Calculated properties

Task: estimate the DFT-r2SCAN result for Ag-for-Si substitution at the (011) twin boundary of MnP-structure NiSi (1.51 solute atoms per nm²) (remark: the solute's site lies off the boundary plane).
Answer: shortest Ag-Ni distance 2.48 Å, shortest Ag-Si distance 2.64 Å, Bader charge of the Ag solute -0.07 e and expansion normal to the boundary, relative to the clean one 0.04 Å